Crystal; Space group; Case; Method; Remark; Result
cubic YSc3O6; Ia-3, no. 206; Mn dopant on a Sc site; r2SCAN with HSE06 band edges; further charges may be stable; "transition level above valence band (+2/+1) 0.55 eV; transition level below conduction band (+2/+1) 4.87 eV; transition level above valence band (+1/0) 2.19 eV; transition level below conduction band (+1/0) 3.22 eV; transition level above valence band (0/-1) 2.89 eV; transition level below conduction band (0/-1) 2.52 eV"
tetragonal MgBeSe2; I-42d, no. 122; interstitial Se; DFT-HSE06; -; "transition level above valence band (0/-2) 3.35 eV; transition level below conduction band (0/-2) 0.30 eV"
SrV2O6; C2/m; Cl on O's site, site 4i at 0.32 0 0.85; DFT-HSE06; The perfect crystal gains by a distortion that a defect or a carrier set off in another calculation, so it is probably unstable at 0 K, and these numbers are for the undistorted form; "transition level above valence band (+1/0) 2.05 eV; transition level below conduction band (+1/0) 1.95 eV"
cubic RbPaS3; Pm-3m, no. 221; H at an interstitial site; DD-RSH-CAM; -; "transition level above valence band (+1/0) 1.35 eV; transition level below conduction band (+1/0) 0.94 eV"
hexagonal BaZn(CO3)F2; P63/m, no. 176; N dopant on an O site; r2SCAN with HSE06 band edges; further charges may be stable; transition level above valence band (0/-1) 2.82 eV
rhombohedral ZnGaAsS; R3m, no. 160; Li dopant on a Zn site; r2SCAN with HSE06 band edges; -; "transition level above valence band (0/-1) 0.04 eV; transition level below conduction band (0/-1) 1.87 eV"
monoclinic HfO2; P21/c, no. 14; Li at an interstitial site complexed with a Sn dopant on a Hf site; DFT-r2SCAN; -; transition level above valence band (+1/-1) 3.56 eV
orthorhombic MgZnO2; Pmc21, no. 26; Al dopant on a Mg site; r2SCAN with HSE06 band edges; -; "transition level above valence band (+1/0) 3.77 eV; transition level below conduction band (+1/0) 0.08 eV"
Ba4SeS3; Cmmm; S on Se's site; DD-RSH-CAM; -; "transition level above valence band (+2/0) 0.41 eV; transition level below conduction band (+2/0) 3.30 eV"
MgGa2GeN4; I-42m; C on N's site; DD-RSH-CAM; -; "transition level above valence band (+1/0) 0.41 eV; transition level below conduction band (+1/0) 3.54 eV; transition level above valence band (0/-1) 2.25 eV; transition level below conduction band (0/-1) 1.70 eV"
monoclinic KGeH3; P21/m, no. 11; interstitial K; DD-RSH-CAM; -; "transition level above valence band (+1/0) 3.94 eV; transition level below conduction band (+1/0) 0.18 eV"
ZrRhSb; F-43m; Zr vacancy; DFT-HSE06; -; "transition level above valence band (-1/-2) 0.62 eV; transition level below conduction band (-1/-2) 0.92 eV; transition level above valence band (-2/-3) 0.63 eV; transition level below conduction band (-2/-3) 0.91 eV; transition level above valence band (-3/-4) 0.73 eV; transition level below conduction band (-3/-4) 0.81 eV"
rhombohedral CdInPSe; R3m, no. 160; Sn dopant on an In site; DD-RSH-CAM; -; "transition level above valence band (+1/0) 1.55 eV; transition level below conduction band (+1/0) 0.01 eV"
chalcopyrite CuGaTe2; -; F dopant on a Te site; r2SCAN+rVV10 with HSE06 band edges; further charges may be stable; "transition level above valence band (+1/-1) 0.56 eV; transition level below conduction band (+1/-1) 0.83 eV; transition level above valence band (-1/-3) 1.28 eV; transition level below conduction band (-1/-3) 0.11 eV"
monoclinic Ag2CdSnSeS3; Cm, no. 8; vacant Ag site; r2SCAN+rVV10 with HSE06 band edges; -; "transition level above valence band (0/-1) 0.06 eV; transition level below conduction band (0/-1) 1.06 eV"
NbS3-I; P-1; P on S's site, site 2i at 0.04 0.13 0.84; r2SCAN+rVV10 with HSE06 band edges; -; "transition level above valence band (+1/0) 0.54 eV; transition level below conduction band (+1/0) 0.55 eV; transition level above valence band (0/-1) 0.93 eV; transition level below conduction band (0/-1) 0.16 eV"